First-principles data

| formula | space group | case | theory | remark | p-orbital spin population in the atom's PAW sphere [electrons] |
|---|---|---|---|---|---|
| monoclinic HfO2 | P21/c | La on Hf's site next to interstitial Li, charge +2, spin 1, about C1 symmetry, nucleus: O with 2 Hf at 2.05 to 2.10 Å, 1 O at 2.10 Å and 1 La at 2.35 Å, 3.31 Å from the atom with the most spin | HSE06 hybrid DFT | - | 0.414 |
| θ-Al2O3 | C2/m | F on O's site next to N on O's site, charge -1, spin 1/2, on the O site with 3 Al at a mean 1.83 Å and the O site with 4 Al at a mean 1.93 Å, about C1 symmetry, nucleus: O with 3 Al at 1.77 to 1.79 Å, 1.77 Å from the atom with the most spin | HSE06 hybrid DFT | this charge is never the stable one | 0.049 |